{"formula": "N vacancy near the SiO2/GaN interface, polar faces of GaN", "case": "depth 5.9 Å in GaN, interface 2 = N-polar (000-1) GaN meeting SiO2, 4 Ga nearest neighbours", "xc": "hybrid DFT (HSE06)", "remark": "one site in one model; this method missed its lab check", "isotropic Ga-69 hyperfine coupling constant of the atom with the largest spin density, charge state 0 [MHz]": 1343.2}